DFT results

VMg14CaO16 [P4/mmm, no. 123] was studied in r2SCAN+U shifted to the HSE06 gap, where its refractive index at 589 nm (E ⊥ c) equals 1.76 and its n (E ∥ c, λ = 589 nm) equals 1.78.
Within r2SCAN+U shifted to the HSE06 gap, UK2RbBr6 [R3, no. 146] is found to have a refractive index at 589 nm (E ⊥ c) of 1.71 and a n (E ∥ c, λ = 589 nm) of 1.70.
Within r2SCAN shifted to the HSE06 gap, Li2GeF6 [P42/mnm] is found to have a refractive index at 589 nm (E ⊥ c) of 1.42 and a n (E ∥ c, λ = 589 nm) of 1.43.
Within r2SCAN+rVV10 shifted to the HSE06 gap, Au2(SeO3)2(SeO4) [Cmc21] is found to have a refractive index for 589 nm light polarised parallel to the a-axis of 2.09, a refractive index n_b at 589 nm of 2.30 and a n (E ∥ c, λ = 589 nm) of 2.04.
Within r2SCAN shifted to the HSE06 gap, SnAg2CaS4 [I222, no. 23] is found to have a refractive index for 589 nm light polarised parallel to the a-axis of 2.68, a refractive index n_b at 589 nm of 2.50 and a n (E ∥ c, λ = 589 nm) of 2.70.
Within r2SCAN+rVV10 shifted to the HSE06 gap, UTeBr [Pmmn, no. 59] is found to have a refractive index for 589 nm light polarised parallel to the a-axis of 1.79, a refractive index n_b at 589 nm of 2.65 and a n (E ∥ c, λ = 589 nm) of 2.27.
Within r2SCAN+rVV10 shifted to the HSE06 gap, BiAs3S6 [P21/m] is found to have a n (λ = 589 nm, E at 17° to c) of 3.63, an index of refraction at 36° to the a-axis for a wavelength of 589 nm of 4.52 and a refractive index n_b at 589 nm of 5.17.
Within r2SCAN shifted to the HSE06 gap, benitoite-type MgKP3O9 is found to have a refractive index at 589 nm (E ⊥ c) of 1.54 and a n (E ∥ c, λ = 589 nm) of 1.57.
PtRb2C2 [P-3m1, no. 164] was studied in r2SCAN shifted to the HSE06 gap, where its refractive index at 589 nm (E ⊥ c) equals 2.04 and its n (E ∥ c, λ = 589 nm) equals 5.03.
InBiK2S4 [P2/m, no. 10] was studied in r2SCAN+rVV10 shifted to the HSE06 gap, where its RI (λ = 589 nm, ⊥ ab plane) equals 2.54, its refractive index n_b at 589 nm equals 2.78 and its refractive index for 589 nm light polarised parallel to the a-axis equals 2.81.
MgMn2O4 [Cc] was studied in r2SCAN+U shifted to the HSE06 gap, where its n(589 nm) nearly ⊥ bc equals 2.20, its refractive index n_b at 589 nm equals 2.39 and its n (λ = 589 nm, E at 6° to c) equals 2.42.
C5H6OS2 [P2_1/c, no. 14] was studied in r2SCAN+rVV10 shifted to the HSE06 gap, where its index of refraction at 26° to the a-axis for a wavelength of 589 nm equals 1.61, its n (λ = 589 nm, E at 26° to c) equals 2.01 and its refractive index n_b at 589 nm equals 2.04.
Within r2SCAN shifted to the HSE06 gap, Sr2Hg(BO3)2 [C2/m] is found to have an index of refraction at 12° to the a-axis for a wavelength of 589 nm of 1.82, a n (λ = 589 nm, E at 39° to c) of 1.87 and a refractive index n_b at 589 nm of 1.90.
Within r2SCAN shifted to the HSE06 gap, AgYF4 [Pnma, no. 62] is found to have a refractive index for 589 nm light polarised parallel to the a-axis of 1.65, a refractive index n_b at 589 nm of 1.65 and a n (E ∥ c, λ = 589 nm) of 1.64.
Within r2SCAN shifted to the HSE06 gap+SOC, AuCsC2 [P4/mmm, no. 123] is found to have a refractive index at 589 nm (E ⊥ c) of 1.75 and a n (E ∥ c, λ = 589 nm) of 2.68.
GaMgTlO4 [R3m, no. 160] was studied in r2SCAN shifted to the HSE06 gap, where its refractive index at 589 nm (E ⊥ c) equals 2.11 and its n (E ∥ c, λ = 589 nm) equals 2.07.
C4H10Hg2O6P2 [P2_1/c, no. 14] was studied in r2SCAN+rVV10 shifted to the HSE06 gap, where its n (λ = 589 nm, E at 36° to c) equals 1.75, its index of refraction at 42° to the a-axis for a wavelength of 589 nm equals 1.81 and its refractive index n_b at 589 nm equals 1.92.
Within r2SCAN+U shifted to the HSE06 gap, CuMn2As2O8 [P-1, no. 2] is found to have a n (λ = 589 nm, E at 28° to c) of 1.81, a n(589 nm) at 10° from the b axis of 1.96 and an index of refraction at 41° to the a-axis for a wavelength of 589 nm of 2.06.
FeLiP3O9 [P2_12_12_1, no. 19] was studied in r2SCAN+U shifted to the HSE06 gap, where its refractive index for 589 nm light polarised parallel to the a-axis equals 1.65, its refractive index n_b at 589 nm equals 1.65 and its n (E ∥ c, λ = 589 nm) equals 1.66.
Within r2SCAN shifted to the HSE06 gap, ZnRb4H6 [Cm, no. 8] is found to have a n (λ = 589 nm, E at 20° to c) of 1.67, a refractive index n_b at 589 nm of 1.68 and an index of refraction at 11° to the a-axis for a wavelength of 589 nm of 1.70.
CaGa2Sb2O7 [R32] was studied in r2SCAN shifted to the HSE06 gap, where its refractive index at 589 nm (E ⊥ c) equals 1.98 and its n (E ∥ c, λ = 589 nm) equals 1.86.
Pd2SrS4 [P2_1/m, no. 11] was studied in r2SCAN shifted to the HSE06 gap, where its n (λ = 589 nm, E at 10° to c) equals 3.62, its refractive index n_b at 589 nm equals 3.69 and its index of refraction at 28° to the a-axis for a wavelength of 589 nm equals 3.89.
C14H18I2N2P2 [P2_1, no. 4] was studied in r2SCAN+rVV10 shifted to the HSE06 gap, where its n (λ = 589 nm, E at 15° to c) equals 1.91, its refractive index n_b at 589 nm equals 2.33 and its index of refraction at 26° to the a-axis for a wavelength of 589 nm equals 2.44.
Within r2SCAN+rVV10 shifted to the HSE06 gap, UNa2Sb2S6 [C2/m, no. 12] is found to have a RI (λ = 589 nm, ⊥ ab plane) of 2.49, a n(589 nm) at 9° from the b axis of 2.91 and an index of refraction at 9° to the a-axis for a wavelength of 589 nm of 3.00.
Within r2SCAN shifted to the HSE06 gap, K2GeO2S [C2/m] is found to have a refractive index n_b at 589 nm of 1.68, a refractive index at 589 nm nearly normal to the ab plane of 1.73 and an index of refraction at 6° to the a-axis for a wavelength of 589 nm of 1.87.
KS2O3 [Cc, no. 9] was studied in r2SCAN shifted to the HSE06 gap, where its index of refraction at 28° to the a-axis for a wavelength of 589 nm equals 1.71, its refractive index n_b at 589 nm equals 1.73 and its n (λ = 589 nm, E at 16° to c) equals 1.77. Experimentally, it has a refractive index of 1.6435 (monoclinic, at 656 nm, greatest principal value).
AgLuOTe [P4/nmm, no. 129] was studied in r2SCAN shifted to the HSE06 gap, where its refractive index at 589 nm (E ⊥ c) equals 3.33 and its n (E ∥ c, λ = 589 nm) equals 3.21.
Within r2SCAN shifted to the HSE06 gap, OsRaF6 [R-3m, no. 166] is found to have a refractive index at 589 nm (E ⊥ c) of 1.67 and a n (E ∥ c, λ = 589 nm) of 1.69.
Ca2SiO3Cl2 [I4/m, no. 87] was studied in r2SCAN shifted to the HSE06 gap, where its refractive index at 589 nm (E ⊥ c) equals 1.74 and its n (E ∥ c, λ = 589 nm) equals 1.73.
Tl3Fr2F5 [C2/m, no. 12] was studied in r2SCAN shifted to the HSE06 gap, where its index of refraction at 6° to the a-axis for a wavelength of 589 nm equals 1.88, its refractive index at 589 nm nearly normal to the ab plane equals 1.90 and its refractive index n_b at 589 nm equals 1.92.
Within r2SCAN shifted to the HSE06 gap, columbite TiO2 is found to have a refractive index for 589 nm light polarised parallel to the a-axis of 2.60, a refractive index n_b at 589 nm of 2.39 and a n (E ∥ c, λ = 589 nm) of 2.54. As measured, TiO2 (rutile, P42/mnm) has a refractive index of 2.616 (at 589.3 nm, in the basal plane, 293 K) and a refractive index of 2.7 (at 1000 nm, along c).
Na3Tl3SnO8 [R-3m] was studied in r2SCAN shifted to the HSE06 gap, where its refractive index at 589 nm (E ⊥ c) equals 2.19 and its n (E ∥ c, λ = 589 nm) equals 2.02.